Simulation summary

Ru(10-15) with adsorbed CH3CH2CH by optB88-vdW//rev-vdW-DF2 (remark: the same calculation in rev-vdW-DF2 missed its lab check) -> formation energy (against CH4(g) and H2(g)) 1.41 eV
an interstitial O2 molecule in amorphous InGaZnO4 of low density (5.24 g/cm³), at a site beside a void where it rests at charge 0 as a triplet O2 molecule, with O bonded to no metal, and O bonded to no metal, Fermi level at the conduction band minimum, against O2 gas by HSE06 (relaxed in HSE06) (remark: a learned potential made the glass; not checked against measurements, and a related check on crystals missed; without dispersion; one site in one model) -> formation energy (charge 0) -0.02 eV
atomic oxygen adsorbed on the Ir(111) surface with 1.9 preadsorbed acetylacetonate ligands per nm², 1.61 nm² cell, acac: acetylacetonate by RPBE//rev-vdW-DF2 (remark: the same calculation in rev-vdW-DF2 missed its lab check on clean surfaces) -> formation energy (against H2O(g) and H2(g)) 0.71 eV
Rh(211) with adsorbed CHOH by optB88-vdW//rev-vdW-DF2 (remark: the same calculation in rev-vdW-DF2 missed its lab check; some starts fell apart, so it may be short-lived) -> formation energy (against CH4(g), H2O(g) and H2(g)) 0.75 eV